When the (11$\bar{2}$0) surface plane of trigonal Zn$_{2}$TlRbSb$_{2}$ (P$\bar{3}$m1) (film thickness 9.0 Å) is calculated with r²SCAN, the VBM depth below vacuum is 3.96 eV.

We ran PBEsol on tetragonal Pd$_{8}$Co (I4/mmm) and found that its length of lattice vector a is 8.167 angstrom, its unit-cell parameter c is 3.828 angstrom, its D$_{calc}$ is 11.84 g/cm^3, its mean nearest-neighbour (NN) spacing is 2.677 angstrom and its avg. distance from Pd to its 12 NNs is 2.721 angstrom.

When tetragonal Cu$_{4}$MgCa$_{2}$ (I4/mcm) is calculated with PET-OMAD-S (machine-learned potential), the compression modulus is 50 GPa.

When a neutral Zr-on-W antisite in Zr2WMoC4 (P2/m) (32-atom cell) is calculated with SOGGA, the density of states within about 0.4 eV of the Fermi energy is 0.331 states/eV per atom.

When a gallium-for-silicon substitution (site 4 of 6) in monoclinic Si$_{2}$CGe (Cm) (doped with 5.56% gallium) is calculated with r²SCAN, the density of states within about 0.4 eV of the Fermi energy is 0.100 states/eV per atom.

We ran r²SCAN on a neutral interstitial hydrogen atom in monoclinic SnSrGeO$_{5}$ (C2/c) (vs. pure elements, 32 atoms/cell) (remark: doubtful: it includes the strain energy of another functional's geometry) and found that its E$_{f}$ is 1.82 eV.

When the (11$\bar{2}$0) surface plane of hexagonal GaSc$_{4}$GeC$_{2}$ (P$\bar{6}$m2) (film thickness 4.9 Å) is calculated with HISS, the density of states within about 0.2 eV of the Fermi energy is 0.081 states/eV per atom.

When As substituting for S (site 1 of 3) in a sheet of Hf2Pt2S3Se5 (1 in 9) is calculated with r²SCAN+D3(BJ)-ATM, the electron affinity χ is 5.16 eV.